Computed values

intermetallic NaAu4Ga2 (#14) by r2SCAN+rVV10 → G 28 GPa, modulus of elasticity 76 GPa